* Ba$_2$LuTaO$_6$ (Fm$\bar{3}$m, #225): PBEsol lowest zone-center optical phonon frequency (negative if imaginary) -77.46 cm-1, one-third of the trace of the high-frequency dielectric tensor 4.795, zero-frequency electronic refractive index (directional average) 2.190, birefringence Δn (n$_e$ − n$_o$) 0.000
* ordered Mg$_{0.5}$Zn$_{0.5}$ (Fd$\bar{3}$m, #227): PET-OMat-S (machine-learned potential) lowest zone-center optical phonon frequency (negative if imaginary) 93.64 cm-1
* ScNbInC (P$\bar{6}$m2, #187): PET-OMat-S (machine-learned potential) lowest zone-center optical phonon frequency (negative if imaginary) 56.31 cm-1
* CuAu-ordered In$_{0.5}$Ga$_{0.5}$P: GFN1-xTB (tight binding) lowest zone-center optical phonon frequency (negative if imaginary) 69.20 cm-1
* ordered InP$_{0.5}$As$_{0.5}$ (P$\bar{4}$m2, #115), under biaxial strain of +1.5% in the (001) plane: PET-OMat-S (machine-learned potential) lowest zone-center optical phonon frequency (negative if imaginary) 60.04 cm-1
* SrZrC$_4$ (C2/m, #12): PET-OMat-S (machine-learned potential) lowest zone-center optical phonon frequency (negative if imaginary) 96.91 cm-1
* In (I4$_1$/amd, #141): PET-OMat-S (machine-learned potential) lowest zone-center optical phonon frequency (negative if imaginary) -30.16 cm-1
* Li$_2$SnN$_2$ (P$\bar{3}$m1, #164): SevenNet-l3i5+D3(BJ) (machine-learned potential) lowest zone-center optical phonon frequency (negative if imaginary) 262.9 cm-1
* ordered In$_{0.5}$Ga$_{0.5}$S (R3m, #160): PBE+D3(BJ) lowest zone-center optical phonon frequency (negative if imaginary) 55.60 cm-1
* ordered Sn$_{0.5}$Ge$_{0.5}$ (P6$_3$mc, #186), +2.4% [0001] uniaxial strain: PBEsol lowest zone-center optical phonon frequency (negative if imaginary) 39.26 cm-1
* LiGaO$_2$ (P4/mmm, #123), under uniaxial strain of +1.6% in the [001] direction, other dimensions fixed: LDA lowest zone-center optical phonon frequency (negative if imaginary) 161.3 cm-1
* LaCuOSe (P4/nmm, #129), under biaxial strain of -1% in the (110) plane: PBEsol lowest zone-center optical phonon frequency (negative if imaginary) 54.55 cm-1, one-third of the trace of the high-frequency dielectric tensor 8.313, zero-frequency electronic refractive index (directional average) 2.883
* VCuI$_2$F (P2/m, #10): PET-OMat-S (machine-learned potential) lowest zone-center optical phonon frequency (negative if imaginary) -162.8 cm-1
* ordered Ge$_{0.375}$Si$_{0.625}$ (Pmm2, #25): PET-OMat-S (machine-learned potential) lowest zone-center optical phonon frequency (negative if imaginary) 83.10 cm-1
* Na2Be2AsSb (P-6m2): PET-MAD-S 1.6 (machine-learned potential) lowest zone-center optical phonon frequency (negative if imaginary) 55.67 cm-1
* L10 PdZn (P4/mmm): MACE-MPA-0 (machine-learned potential) lowest zone-center optical phonon frequency (negative if imaginary) 147.9 cm-1
* Pt$_3$Cu (Pmmm, #47), at a pressure of 10 GPa: PET-MAD-S 1.6 (machine-learned potential) lowest zone-center optical phonon frequency (negative if imaginary) 83.50 cm-1
* LiGaS$_2$ (P$\bar{3}$m1, #164), under biaxial strain of -1.5% in the (0001) plane: PBEsol lowest zone-center optical phonon frequency (negative if imaginary) 156.2 cm-1, one-third of the trace of the high-frequency dielectric tensor 7.465, zero-frequency electronic refractive index (directional average) 2.732
* CaSO$_4$ (F$\bar{4}$3m, #216), -1% [111] uniaxial strain: RPBE lowest zone-center optical phonon frequency (negative if imaginary) -42.64 cm-1, one-third of the trace of the high-frequency dielectric tensor 1.827, zero-frequency electronic refractive index (directional average) 1.351, birefringence Δn (n$_e$ − n$_o$) -0.002; vs experiment: unstrained CaSO4 (anhydrite, Cmcm): electronic permittivity 2.5 (polycrystal, optical frequencies), refractive index 1.57, size of the birefringence 0.044 (single crystal, average value for the natural mineral)
* AsI$_3$ (R$\bar{3}$, #148), at a pressure of 1 GPa: SevenNet-0+D3(BJ) (machine-learned potential) lowest zone-center optical phonon frequency (negative if imaginary) 38.35 cm-1
* CaAu$_2$In (Fm$\bar{3}$m, #225): PBE lowest zone-center optical phonon frequency (negative if imaginary) 53.87 cm-1
* ordered Cd$_{0.5}$Zn$_{0.5}$Sn$_2$O$_5$ (Amm2, #38): MACE-MPA-0 (machine-learned potential) lowest zone-center optical phonon frequency (negative if imaginary) 67.23 cm-1
* LaAu$_2$Si$_2$ (I4/mmm, #139), constrained to the LaCu$_2$Si$_2$ lattice: PET-MAD-S 1.6 (machine-learned potential) lowest zone-center optical phonon frequency (negative if imaginary) 88.22 cm-1
* Ta$_2$MoVC$_4$ (R$\bar{3}$m, #166): PET-OMAD-S (machine-learned potential) lowest zone-center optical phonon frequency (negative if imaginary) 82.46 cm-1
* wurtzite BeO (P63mc), -3% uniaxial strain along [0001]: PBEsol lowest zone-center optical phonon frequency (negative if imaginary) 332.2 cm-1, one-third of the trace of the high-frequency dielectric tensor 3.118; vs experiment: unstrained BeO (alpha, P63mc): electronic permittivity 3 (300 K, approximate)
* Al3NPAs (P3m1): PET-OMAD-S (machine-learned potential) lowest zone-center optical phonon frequency (negative if imaginary) 68.01 cm-1
* Ti3V3C4 (P3m1): MACE-MPA-0 (machine-learned potential) lowest zone-center optical phonon frequency (negative if imaginary) -82.48 cm-1
* K$_2$GaBO$_4$ (F$\bar{4}$3m, #216), at a pressure of 2.5 GPa: PET-OMAD-S (machine-learned potential) lowest zone-center optical phonon frequency (negative if imaginary) -218.4 cm-1
* Janus SnSSe (P3m1, #156), at a pressure of 1.5 GPa: PBE+D3(BJ) lowest zone-center optical phonon frequency (negative if imaginary) 148.6 cm-1
* CdCN$_2$ (R$\bar{3}$m, #166): r²SCAN lowest zone-center optical phonon frequency (negative if imaginary) 197.2 cm-1
* wurtzite InSb (P6$_3$mc, #186): PET-OMAD-S+D3(BJ) (machine-learned potential) lowest zone-center optical phonon frequency (negative if imaginary) 26.74 cm-1
* ScGaS$_3$ (P3m1, #156), at a pressure of 0.5 GPa: PBE+D3(BJ) lowest zone-center optical phonon frequency (negative if imaginary) 56.10 cm-1, one-third of the trace of the high-frequency dielectric tensor 7.098, zero-frequency electronic refractive index (directional average) 2.664